Crystal; Space group; Theory; Mean imaginary part of the interband dielectric function from 800 to 2500 nm
Ta₂MnRh; P4/mmm, no. 123; r²SCAN; 34
Zr2SnN; P63/mmc; r²SCAN; 32
Y5GaTe4; I4/m; r²SCAN+rVV10; 7.5
PdAl2; Pnma; r²SCAN; 31
Pd₈AgTe₂; C2/m, no. 12; r²SCAN; 46
CaScInGa; P4mm, no. 99; r²SCAN; 24
VB₃; R-3m, no. 166; r²SCAN; 45
Cu6Au2Ga; C2/m; r²SCAN; 48